At the r²SCAN molecular dynamics level, the recoil ejection of Mo from the surface of single layer of MoS2, modified by S→F substitution at 1.4 per nm² (θ = 0° kick along the outward normal to Mo, anchored by 5 Mo-S and 1 Mo-F bonds, 1.58 Å below the highest atom, 1.40 nm² cell, 0 K) (remark: not checked against measurements; it probably has to squeeze past another atom) shows a threshold recoil energy of 17.1 eV and a threshold recoil energy normalized to the frozen-atom removal energy of 1.46. According to r²SCAN molecular dynamics, the recoil ejection of TiCl4 from the surface of initially bare TiN(100), then modified (N replaced by 3 Cl: 2.8 per nm²) (kick along the outward normal to the group TiCl4 as a whole with ligands that it shared with its neighbours, which has 1 Ti-N and 4 Cl-Ti bonds to the surface and whose Ti lies 0.48 Å below the highest atom, 0.71 nm² cell at 0 K) (remark: not checked against measurements; the threshold for a recoil of one of its atoms alone could be quite different) has a threshold recoil energy of 8.24 eV and a threshold recoil energy normalized to the frozen-atom removal energy of 1.11. At the r²SCAN molecular dynamics level, the recoil ejection of Si from the surface of 4H-SiC(000-1), with one H on each top C atom (kick along the outward normal to the Si atom, which has 4 Si-C bonds to the surface and lies 1.70 Å below the highest atom, 0.98 nm² cell at 0 K) (remark: not checked against measurements) shows a threshold recoil energy of 17.3 eV and a threshold recoil energy normalized to the frozen-atom removal energy of 1.31. At the r²SCAN molecular dynamics level, the recoil ejection of WH from the surface of initially clean W(110) with 3.5 H atoms added per nm² (kick along the outward normal to the group WH as a whole with ligands that it shared with its neighbours, which has 10 W-W and 2 H-W bonds to the surface and whose W lies 1.06 Å below the highest atom, 0.85 nm² cell at 0 K) (remark: this method missed its lab check on differences between elements' cohesive energies) shows a threshold recoil energy (at which the W leaves as W) of 10.6 eV. According to r²SCAN molecular dynamics, the recoil ejection of SiH3 from the surface of initially bare Si(111), with adatoms and rest atoms (2×2), then modified (added H: 15.6 per nm²) (1.54 nm² cell, 0 K, initial velocity along the outward normal given to the whole SiH3 unit, which is anchored by 1 Si-Si bond and whose Si sits 0.73 Å below the top atom) (remark: this method missed its lab check on differences between elements' cohesive energies; the threshold for a recoil of one of its atoms alone could be quite different) has a threshold recoil energy of 3.83 eV and a threshold recoil energy normalized to the frozen-atom removal energy of 1.28. At the r²SCAN molecular dynamics level, the recoil ejection of MoCl from the surface of initially clean Mo(110) with 1.2 Cl atoms added per nm² (kick along the outward normal to the group MoCl as a whole with ligands that it shared with its neighbours, which has 10 Mo-Mo and 2 Cl-Mo bonds to the surface and whose Mo lies 1.92 Å below the highest atom, 0.84 nm² cell at 0 K) (remark: this method missed its lab check on differences between elements' cohesive energies; the threshold for a recoil of one of its atoms alone could be quite different) shows a threshold recoil energy of 8.85 eV and a threshold recoil energy normalized to the frozen-atom removal energy of 1.07.